First-principles data

Calculations on the reaction Hf(NO3)4 → Hf(NO3)3* + NO3* (with one of the surface's OH pulled off it and onto the Hf) on amorphous Ta₂O₅ with 4.7 OH/nm² (1.27 nm² periodic slab, gas held at 10 Pa) with transition-state theory on HSE06-D3(BJ)//r²SCAN+rVV10 (remark: r2SCAN+rVV10 missed its lab check on sticking probabilities; one patch of a glass that a learned potential made; the product can fall back, so it assumes a further step that takes 1 s; the slab has a lower form; with estimated vibrations) yield a log10 of the net rate per site in s⁻¹, ignoring competing reactions (150 °C) of -5.9, a log10 of the net rate per site in s⁻¹, ignoring competing reactions (250 °C) of -4.7, a log10 of the net rate per site in s⁻¹, ignoring competing reactions (350 °C) of -3.9 and a log10 of the net rate per site in s⁻¹, ignoring competing reactions (450 °C) of -3.6. Calculations on an adatom of Ge on free-standing monolayer 2H-WSe2 with dielectric-dependent range-separated hybrid r²SCAN yield a most stable charge with Fermi level in mid gap of 0.00 e, a highest stable charge of 2 e and a lowest stable charge of 0.00 e. With rev-vdW-DF2, we obtain for the dissociation of adsorbed O₂ into 2 O adatoms on Rh(111) at a Cp coverage of 1.3 nm⁻² (slab area 1.57 × 10⁻¹⁴ cm² per cell) (remark: this method missed its lab check on clean surfaces' barriers; any barrier to entering the layer is left out) an energy of the transition state relative to the gas-phase reactant of -1.78 eV. With DD-PBE0, we obtain for H_i in low-density a-InGaZnO₄ (ρ = 4.75 g/cm³) (number of atoms: 168, sample index: 4, Fermi level: CBM, reference: ½H₂) (remark: a learned potential made the glass; not checked against measurements) a formation energy at the most stable site (charge +1) of -0.41 eV, a formation energy at the most stable site (charge -1, counting only the hydride at -1) of -0.76 eV and a formation energy at the most stable site (charge -1, as a hydroxyl beside two trapped electrons) of -1.11 eV.